Calculated properties

r2SCAN ΔSCF gives a defect pair of Mg replacing Hf and Sn replacing Hf (Mg_{Hf}–Sn_{Hf}) in monoclinic HfO₂ (P2₁/c, monoclinic) (charge 0, atom: Sn with 6 O at 2.02 to 2.22 Å, part of the defect) (remark: such values missed their lab check, which had only other elements) a Sn 3d core-level binding energy shift relative to substitutional Sn on the Hf site in charge state 0 of 0.24 eV, an initial-state component of the Sn 3d XPS chemical shift, referenced to tin substituting for hafnium in the 0 charge state of 0.24 eV and a final-state contribution to the Sn 3d core-level shift relative to Sn on the Hf site in charge state 0 of 0.00 eV.
PBE0-D3(BJ) predicts that gaseous Mo(O)HBr2 has a permanent electric dipole moment of 0.61 D, an E(HOMO) of -7.30 eV, a calculated HOMO–LUMO gap of 3.73 eV, a zero-point vibrational energy of 31.0 kJ mol⁻¹, a standard entropy S° at 298 K of 363 J/(mol K) and a harmonic wavenumber of the strongest infrared band of 1084 cm^-1.
r2SCAN+rVV10 predicts that Mo(CO)6 adsorbed on Cu₂O(100) with a bridging OH density of 5.6 nm⁻², as a model of the native oxide on Cu (1.43 nm² cell) has a shortest adsorbate–surface O–H distance (O of the adsorbate, H of the surface) of 2.04 Å and a net Bader charge of the adsorbed molecule of -0.04 e.
PBEsol + non-self-consistent spin-orbit coupling on rescaled r2SCAN geometries gives a free-standing 1.78 nm thick (110) film of Mo (Im-3m) (8 atomic layers, 300 K, current along [001]) (remark: not checked against measurements) a G_ball/W (ΔEF = -0.2 eV) of 31.2 G₀/nm, a G_ball/W (ΔEF = -0.1 eV) of 31.0 G₀/nm, a G_ball/W (ΔEF = +0.1 eV) of 32.0 G₀/nm and a G_ball/W (ΔEF = +0.2 eV) of 33.6 G₀/nm.
HSE06 (relaxed in HSE06) + transition-state theory with r2SCAN prefactors predicts that O-vacancy defect in a-InGaZnO₄ cooled at 3 K ps⁻¹ (168-atom sample no. 8) (remark: a learned potential made the glass; not checked against measurements; corrected for the glass's own relaxation) has a log10 of the defect diffusion coefficient in cm²/s for charge state +2 at 100 °C of -23.5, a log10 of the defect diffusion coefficient in cm²/s for charge state +2 at 200 °C of -18.8, a log10 of the defect diffusion coefficient in cm²/s for charge state +2 at 300 °C of -15.8 and a log10 of the defect diffusion coefficient in cm²/s for charge state +2 at 400 °C of -13.7.
HSE06 gives interstitial H in wurtzite InN (P63mc) (with the pure elements as reservoirs) (remark: an unsure finite-size correction; not checked against measurements) a defect formation enthalpy with the Fermi energy at midgap of -0.55 eV, a thermodynamically stable charge state at EF = E_VBM + Eg/2 of 1 e and a ΔEf(q = +1) with the Fermi energy at the VBM of -0.89 eV.
PBEsol gives GaHf₂ (I4/mcm, tetragonal) (r2SCAN structure) a product of bulk resistivity and electron mean free path for current along a, with constant mean free path of 14.9 ×10⁻¹⁶ Ω m², a product of bulk resistivity and electron mean free path for current along c, with constant mean free path of 8.31 ×10⁻¹⁶ Ω m² and a resistivity times electron mean free path (same λ for all states, from the directional mean of the conductivity) of 11.8 ×10⁻¹⁶ Ω m².
r2SCAN with a full core hole predicts that an O atom (neighbours In at 2.07 Å (which has 5 O), In at 2.10 Å (5 O), In at 2.43 Å (6 O), In at 2.43 Å (6 O)) in amorphous In-Ga oxide (In:Ga = 3:1) (defect-free, quenched sample 3, 1 eV broadening, energy scale calibrated to ZnO's measured peak) (remark: not checked against measurements; a learned potential made the glass) has an O K-edge absorption cross section at the 1st of 4 peaks of 1.21 Mb, an O K-edge XANES peak height (absolute cross section, 2nd of 4 peaks) of 0.74 Mb, an O K-edge XAS peak height (absolute cross section, 3rd of 4 peaks) of 0.63 Mb and an O K-edge XAS intensity at the top of peak 4 of 4 (as a cross section) of 0.37 Mb.
r2SCAN on r2SCAN+rVV10 geometries gives the 5-cation-layer free-standing (0001) slab of hexagonal wurtzite AlN (P63mc) (bare, faces named by its polarization as cut) (remark: not checked against measurements; the film left that phase as it relaxed, and what it became depends on the search) a slab energy in excess of the bulk crystal divided by the total area of both surfaces of 2.733 J/m^2, an energy referenced to the bulk hexagonal wurtzite (P63mc) crystal of 568.5 meV per cation and a vacuum level difference between the polar faces (positive minus negative) of -0.04 eV.
PBE0-D3(BJ)//ωB97X-D3(BJ) gives gaseous TaH2 (name: tantalum dihydride) (remark: not checked against measurements; a ground state's spin is unsure; not a one-electron transition, so may not be a spectrum's first strong band) an EA_vert of 0.74 eV and a vertical detachment energy of the anion of 0.83 eV.
HSE06 predicts that P42/nmc-phase Hf₀.₅Zr₀.₅O₂ with 6.25% O-site vacancies left uncompensated (stress-free, one quasi-random Hf16Zr16O60 cell) (remark: the same calculation in r2SCAN+rVV10 missed its lab check) has a mean static relative permittivity at constant strain of 62.1, a smallest principal component of the clamped static dielectric tensor of 18.8, a median principal value of the static relative permittivity tensor, constant strain of 69.0 and a highest principal static relative permittivity at constant strain of 98.4.
LDA on r2SCAN+rVV10 geometries gives a free-standing (011) film of 8 cation layers cut from polar orthorhombic (Pca21) ZrO2 (polar axis c, with 2 × (O replaced by 2 F) on each face per 38 Å² cell) (remark: not checked against measurements; includes the effect of the field from its faces' net charge; it may have no barrier to the lower form; only metastable) an excess energy normalised to surface area, averaged over both sides, taking the crystal and free HF and H₂O at 0 K as zero of -0.260 J/m^2 and an E_rel w.r.t. bulk monoclinic P21/c, HF(g) and H₂O(g) at 0 K of -36.5 meV per cation.
r2SCAN+rVV10 gives wurtzite Zn₀.₆₇Mg₀.₃₃O:Zr with 2.08% cation-site substitution and 2.08% of cation sites vacant for charge compensation (stress-free, one quasi-random Zn30Mg16ZrO48 cell) (remark: not checked against measurements) a vL along c at constant D of 6.11 km/s.
rev-vdW-DF2 predicts that the reaction Ni(CH2CHCH2)(Cp)* + H* → Ni(CH2CHCH2)* + CpH* on Ni-terminated δ-Ni2Si(100) (axes b < a < c) (remark: this method puts whole depositions too far uphill) has a reaction energy with each species adsorbed separately of -0.45 eV.
HSE06 on r2SCAN+rVV10 geometries gives polar orthorhombic (Pca21) ZrO2 with Ba on 6.25% of the cation sites and compensating vacancies on 3.12% of the O sites (stress-free, one quasi-random Zr30Ba2O62 cell, uniform polarization reversal with oxygen crossing the cation planes, through Pbcm) (remark: not checked against measurements) a ΔEsw (switching barrier) of 136.2 meV per formula unit.
harmonic transition-state theory on rev-vdW-DF2 gives the reaction NbH3* → NbH2* + H* on Si-terminated NbSi2(10-12) (remark: this method missed its lab check on barriers; the surface itself rearranges; no saddle, and the path may rise further) a log10 of the rate constant of the forward reaction in s⁻¹ at 200 °C of 12.1, a log10 of the rate constant of the forward reaction in s⁻¹ at 300 °C of 12.3, a log10 of the rate constant of the forward reaction in s⁻¹ at 400 °C of 12.4 and a common logarithm of the rate constant of the back reaction in s⁻¹ per site, at 300 °C and unit coverages of 9.4.
RPBE//rev-vdW-DF2 gives aluminum–N(CH₃)₃ fragment on the Al/Sc-terminated Al₃Sc(111) surface (remark: the same calculation in rev-vdW-DF2 missed its lab check) a ΔE_form (ref. Al(s), CH₄(g), NH₃(g), H₂(g)) of 2.84 eV.
r2SCAN+rVV10 predicts that a vacuum-separated Hf₀.₅Zr₀.₅O₂ (101) slab containing 8 cation planes and constructed from the non-centrosymmetric orthorhombic structure (space group Pca2_1) (polar axis c, Hf and Zr in alternate planes, with 1 × (O replaced by N on the positive face and O replaced by F on the negative face) per 37 Å² cell) (remark: not checked against measurements) has an average bond length in cation layer 1 from the positive polar surface of 2.052 Å, an average bond length in cation layer 2 from the positive polar surface of 2.131 Å, an average bond length in cation layer 3 from the positive polar surface of 2.151 Å, an average bond length in cation layer 4 from the positive polar surface of 2.137 Å, an average bond length in cation layer 5 from the positive polar surface of 2.135 Å and an average bond length in cation layer 6 from the positive polar surface of 2.138 Å.
PBEsol gives the band of the bend of OH bonded to two Al (the lower in wavenumber of 2 such; 2 modes per cell) at the reacting site before the step O-H* + Hf(OMe)4 → O-Hf(OMe)3* + MeOH on hydroxylated α-Al₂O₃(0001) surface with 15.3 bridging OH groups per nm² (1.4 nm² cell) (remark: not checked against measurements; less sure, as it couples to atoms that were held; rough, from few k-points) a sum of the two in-plane components of the infrared intensity per cell of 760 km/mol.
r²SCAN predicts that a defect pair of P replacing Si and P replacing Si (P_{Si}–P_{Si}) in beta-N₄Si₃ (charge 0, Cs symmetry, atom: the defect's P, with 4 N as neighbours) has an on-site IFC along the stiffest principal axis (rest of the lattice fixed) of 63.8 eV/Å², a self-force constant along the middle principal axis with the rest of the lattice frozen of 39.8 eV/Å² and a self-force constant along the softest principal axis with the rest of the lattice frozen of 36.1 eV/Å².
PBEsol + Boltzmann transport gives tetragonal Si₂W (I4/mmm, tetragonal) (remark: the same calculation in r2SCAN missed its lab check) a ρa(673 K), phonon-limited of 33.7 micro-ohm cm, an electron-phonon resistivity at 673 K along [001] of 22.3 micro-ohm cm and an orientationally averaged phonon-limited resistivity at 673 K of 28.8 micro-ohm cm.
transition-state theory on r2SCAN+rVV10 gives a single Ir adatom at a B-type step on Ir(111) with Zn in every other edge site (remark: this method missed its lab check on barriers; the adatom is metastable, as it's lower once it enters or rearranges the surface; the program warned about an electronic state; the added element's arrangement is assumed; the prefactor is assumed, and may be tenfold off) a step-edge exchange rate per path for adatom descent at 25 °C of 5.7e+07 s⁻¹, a step-edge exchange rate per path for adatom descent at 100 °C of 4.8e+08 s⁻¹, a step-edge exchange rate per path for adatom descent at 250 °C of 5.5e+09 s⁻¹ and a step-edge exchange rate per path for adatom descent at 400 °C of 2.1e+10 s⁻¹.
one-shot HSE06 on r2SCAN+rVV10 orbitals and geometries predicts that the 4-cation-layer free-standing (10-10) slab of hexagonal wurtzite GaN (P63mc) (bare) (remark: this method missed its lab check; the k-mesh can miss a band edge) has a mean bulk-based ionization potential (IP) of the top and bottom surfaces of 6.64 eV.
HSE06 gives O at an interstitial site in amorphous In-Zn oxide (In:Zn = 1:1 at. ratio) (at a site where it rests at charge 0 as a peroxide ion, with O bonded to Zn at 1.97 Å, In at 2.33 Å, In at 2.40 Å, and O bonded to In at 2.17 Å, Zn at 2.35 Å, In at 2.38 Å, Fermi level at the conduction band minimum, against ½O2) (remark: a learned potential made the glass; not checked against measurements, and a related check on crystals missed; one site in one model) a formation energy at charge 0 of 0.84 eV and a formation energy at charge -2 of -0.07 eV.
HSE06 predicts that Mo on As's site in monoclinic As2Se3 (P21/c) (on the 4e site with 3 Se neighbours at a mean 2.43 Å) (remark: a lower state may be missing; less sure for a partly filled d or f shell) has a (0/1+) CTL above the VBM of 0.53 eV, a (0/1+) CTL below the CBM of 1.53 eV, a (1-/0) CTL above the VBM of 1.65 eV and a (1-/0) CTL below the CBM of 0.41 eV.
HISS predicts that Cr replacing Ga (Cr_{Ga}) in zinc-blende AsGa (net spin 3 μB at charge 0 and 4 μB at charge -1) (remark: from an extrapolated curve; such barriers missed their lab check, and real ones can be far lower) has a classical thermal barrier for electron capture from the 1D configuration-coordinate model, starting charge state 0 of 1.78 eV and a classical hole capture barrier at charge -1 from the configuration coordinate diagram of 0.24 eV.
DD-RSH-CAM predicts that As on Nb's site in B-Nb2O5 (C2/c) (remark: the carriers may be the host's own; a charge may not be stable) has a highest stable charge state of 4 e.
r²SCAN gives a Ga atom (bonded to 4 O; 2.82 Å from the defect) at interstitial H (charge -1; as H on metal; nearest metals Zn at 1.7 Å, In at 1.8 Å, Ga at 2.8 Å, In at 3.2 Å and Zn at 3.2 Å) in non-crystalline In–Ga–Zn oxide with [In]:[Ga]:[Zn] = 1:3:2 (remark: not checked against measurements; a learned potential made the glass; the structure isn't a minimum in HSE06; usually not the lowest form at this charge; without the cell's charged background, about 0.2 eV higher per unit of positive charge; with the core hole its sign may differ) an initial-state Ga 1s core-level shift (CLS) from the mean Ga binding energy in the defect-free film of -0.29 eV and an initial-state contribution to the Ga 1s binding energy shift, referenced to the same atom with no defect present of -0.09 eV.
LAK + Landauer transport gives the fcc Cu(111) / fluorite PtAl2(110) junction (listed from the bottom up, matched at 14:3 surface cells, strained by up to 2.4%, each crystal's close-packed rows turned from the last one's by 4°) (remark: the same calculation in r2SCAN missed its lab check on sharp joins of pure metals; an idealized interface) an ASR (area-specific resistance) of 0.441 fΩ m², a mean electron reflectivity seen from the lower Cu of 38.9 %, a R̄ for electrons incident from the upper PtAl₂ of 21.4 % and a Landauer conductance per unit cross-sectional area of 0.6833 ×10¹⁵ S/m².
r2SCAN+rVV10 predicts that the P21/c monoclinic phase of Hf₀.₅Zr₀.₅O₂ with Mg dopants at 6.25% of cation sites and charge-neutralizing O vacancies at 3.12% of sites (stress-free, one quasi-random Hf15Zr15Mg2O62 cell) (remark: not checked against measurements) has a relative energy (polar Pca2_1 phase = 0) of -39.7 meV per formula unit.
r2SCAN+rVV10 gives HfCp(NMe2)3 adsorbed on bare TiN(111), ending in Ti (coverage 0.68 per nm², intact) (remark: this method missed its lab check; partly dissociated, with a bond stretched by over 18%; the slab's magnetism is unchecked; the slab's magnetism is probably much exaggerated; at best metastable, as a reacted form is lower in r2SCAN+rVV10) an E_ads (negative for stable adsorption) of -3.38 eV.
ωB97M-V//r2SCAN+rVV10 predicts that the B₂H₆ + clean bixbyite Y₂O₃(111) system (coverage 0.52 per nm², reacted: split into BH4 (on Y) and BH2 (on O), 2 B-H bonds opened) (remark: not checked against measurements; other products may be lower) has a reactive chemisorption energy, gas-phase reference (negative = exothermic) of -3.03 eV.